DFT results

Ba$_2$NiTeO$_6$ [#166] / r2SCAN / density 6.63 g/cm³ / energy above competing phases -43 meV/atom / cohesive energy 4.92 eV/atom
CoTiO$_2$(OH)$_3$ [#1], non-spin-polarized / r2SCAN+rVV10 / energy of formation -1.79 eV/atom
KMnInS$_3$ [#160] / r2SCAN / volume 23.1 Å³/atom
CsAuF$_4$ [#71] / r2SCAN / density 5.94 g/cm³ / energy above competing phases -111 meV/atom / cohesive energy 3.24 eV/atom
NaV$_2$F$_6$ [#13] / r2SCAN+U (remark: the magnetic order is undecided) / net moment 0.56 μB/atom
Cs$_2$TlF$_5$ [#12] / r2SCAN / energy of formation -2.56 eV/atom
Cs6I5 [C2/m] / r2SCAN / density 3.37 g/cm³ / energy above competing phases 22 meV/atom / cohesive energy 2.54 eV/atom
Cd5Al3B4 [P-6m2] / r2SCAN / shear modulus 35 GPa / Young's modulus 89 GPa